GaN [P6_3mc], Mn_Ga at a perfect a-type screw dislocation in the basal plane, Burgers vector 1/3⟨11-20⟩, line along ⟨11-20⟩, core structure: shuffle set, in the middle of a six-membered ring, one defect per 12.7 Å of line | DFT-r2SCAN | nearest-neighbor distance of Mn at the dislocation core, charge state 0 1.98 Å | Löwdin atomic charge of Mn at the dislocation core (defect charge state 0) 1.42 e | Hirshfeld magnetic moment of Mn at the dislocation core in charge state 0 3.69 μB | separation between the most favourable binding site and the centre of the dislocation core in charge state 0 1.3 Å | excess Voronoi volume, in the undecorated dislocation core, of the lowest-energy site for defect charge 0 2.1 %
BP [F-43m], manganese on the boron sublattice at the P-core 30° Shockley partial dislocation, Burgers vector 1/6⟨112⟩, line along ⟨110⟩, glide plane (111), core structure: glide set, with its core atoms paired along the line, one defect per 12.8 Å of line | DFT-r2SCAN | nearest-neighbor distance of Mn at the dislocation core, charge state 0 2.24 Å | Löwdin atomic charge of Mn at the dislocation core (defect charge state 0) 0.88 e | Hirshfeld magnetic moment of Mn at the dislocation core in charge state 0 3.36 μB | separation between the most favourable binding site and the centre of the dislocation core in charge state 0 2.5 Å | excess Voronoi volume, in the undecorated dislocation core, of the lowest-energy site for defect charge 0 5.9 %